Computed values

rev-vdW-DF2 gives a neutral W vacancy in Nb1 Se2 Te2 W1 (P3m1, trigonal) (24-atom cell) an average outward relaxation of the first-neighbor shell around the defect of 0.018 Å and a largest displacement of a host atom of 0.367 Å.

r²SCAN predicts that a neutral N vacancy (next to 2 Mo and 4 Nb) in NbMoN₂ (niobium molybdenum nitride) (Pmm2, orthorhombic) (32-atom cell) has an average outward relaxation of the first-neighbor shell around the defect of 0.002 Å and a largest displacement of a host atom of 0.029 Å.

GGA-PBEsol predicts that a neutral Ge vacancy (site 3 of 3) in SnGe3Se2Te2 (P1) (32-atom cell) has an average outward relaxation of the first-neighbor shell around the defect of 0.037 Å and a largest displacement of a host atom of 0.283 Å.

GGA-PBEsol predicts that a neutral Ti vacancy (site 3 of 3) in HfTi₃O₈ (hafnium titanium oxide) (P2, monoclinic) (24-atom cell) has an average outward relaxation of the first-neighbor shell around the defect of 0.161 Å and a largest displacement of a host atom of 0.287 Å.

GGA-PBE gives a neutral As vacancy (site 1 of 7) in In₅Al₂As₇ (indium aluminum arsenide) (Cm, monoclinic) (42-atom cell) an average outward relaxation of the first-neighbor shell around the defect of -0.269 Å and a largest displacement of a host atom of 0.447 Å.

GGA-PBE gives a neutral Ga-on-As antisite defect (next to 1 Al and 3 Ga) in Ga₂AlAs₃ (gallium aluminum arsenide) (P3m1, trigonal) (54-atom cell) an average outward relaxation of the first-neighbor shell around the defect of 0.018 Å and a largest displacement of a host atom of 0.104 Å.

r²SCAN gives a neutral N vacancy (site 3 of 6) in GaAl₂N₃ (gallium aluminum nitride) (Cm, monoclinic) (36-atom cell) an average outward relaxation of the first-neighbor shell around the defect of -0.028 Å and a largest displacement of a host atom of 0.092 Å.

rev-vdW-DF2 gives a neutral Mo-on-Te antisite defect (site 1 of 2) in Mo4 S5 Se1 Te2 (P3m1, trigonal) (36-atom cell) an average outward relaxation of the first-neighbor shell around the defect of -0.160 Å and a largest displacement of a host atom of 0.356 Å.

GGA-PBE gives a neutral Li vacancy in LiAlS₂ (lithium aluminum sulfide) (P3m1, trigonal) (36-atom cell) an average outward relaxation of the first-neighbor shell around the defect of -0.178 Å and a largest displacement of a host atom of 0.197 Å.

GGA-PBE gives a neutral Sn-on-Si antisite defect in O4 Si1 Sn1 (Cmmm, orthorhombic) (24-atom cell) an average outward relaxation of the first-neighbor shell around the defect of 0.184 Å and a largest displacement of a host atom of 0.216 Å.

r²SCAN predicts that a neutral C vacancy in Zr₂CS MAX phase (32-atom cell) has an average outward relaxation of the first-neighbor shell around the defect of 0.076 Å and a largest displacement of a host atom of 0.077 Å.

GGA-PBEsol predicts that a neutral Al-on-In antisite (site 3 of 5) in In5AlP6 (P1) (24-atom cell) has an average outward relaxation of the first-neighbor shell around the defect of -0.122 Å and a largest displacement of a host atom of 0.142 Å.

rVV10 predicts that a neutral Se vacancy (next to 2 Mo and 1 W) in WMoSe₄ (tungsten molybdenum selenide) (Pmma, orthorhombic) (24-atom cell) has an average outward relaxation of the first-neighbor shell around the defect of -0.061 Å and a largest displacement of a host atom of 0.075 Å.

GGA-PBE predicts that a neutral Bi-on-Tl antisite defect in TlBiS₂ (thallium bismuth sulfide) (R-3m, rhombohedral) (28-atom cell) has an average outward relaxation of the first-neighbor shell around the defect of -0.233 Å and a largest displacement of a host atom of 0.246 Å.

GGA-PBEsol predicts that a neutral Co-on-V antisite in CoV2O6 (C2/m) (27-atom cell) has an average outward relaxation of the first-neighbor shell around the defect of 0.032 Å and a largest displacement of a host atom of 0.189 Å.

GGA-PBEsol gives a neutral Nb vacancy (site 4 of 4) in TaNb₂P₃ (tantalum niobium phosphide) (Cm, monoclinic) (36-atom cell) an average outward relaxation of the first-neighbor shell around the defect of -0.054 Å and a largest displacement of a host atom of 0.092 Å.

GGA-PBE predicts that a neutral Cu vacancy (12-fold site) in intermetallic AgCu₄Al₅ (C2/m, monoclinic) (30-atom cell) has an average outward relaxation of the first-neighbor shell around the defect of -0.054 Å and a largest displacement of a host atom of 0.241 Å.

GGA-PBEsol predicts that a neutral N vacancy (next to 4 Mo and 2 W) in WMoN₂ (tungsten molybdenum nitride) (Pmm2, orthorhombic) (32-atom cell) has an average outward relaxation of the first-neighbor shell around the defect of -0.014 Å and a largest displacement of a host atom of 0.040 Å.

GGA-PBEsol predicts that a neutral Te vacancy in rocksalt PbTe (32-atom cell) has an average outward relaxation of the first-neighbor shell around the defect of -0.122 Å and a largest displacement of a host atom of 0.449 Å.

GGA-PBE predicts that a neutral Sn-on-Si antisite (site 3 of 4) in SnSi4C5 (R3m) (30-atom cell) has an average outward relaxation of the first-neighbor shell around the defect of 0.205 Å and a largest displacement of a host atom of 0.210 Å.

GGA-PBEsol gives a neutral N vacancy (site 1 of 4) in InGa₃N₄ (indium gallium nitride) (P3m1, trigonal) (32-atom cell) an average outward relaxation of the first-neighbor shell around the defect of -0.076 Å and a largest displacement of a host atom of 0.152 Å.

GGA-PBE predicts that a neutral Cd vacancy (site 3 of 4) in CdZnS₂ (cadmium zinc sulfide) (P3m1, trigonal) (48-atom cell) has an average outward relaxation of the first-neighbor shell around the defect of -0.161 Å and a largest displacement of a host atom of 0.223 Å.

r²SCAN predicts that a neutral Nb vacancy in A15 Nb3Ge (Pm-3n) (32-atom cell) has an average outward relaxation of the first-neighbor shell around the defect of 0.005 Å and a largest displacement of a host atom of 0.208 Å.

GGA-PBE predicts that a neutral P-on-As antisite defect in Al1 As1 In3 P3 (Pm, monoclinic) (32-atom cell) has an average outward relaxation of the first-neighbor shell around the defect of -0.066 Å and a largest displacement of a host atom of 0.072 Å.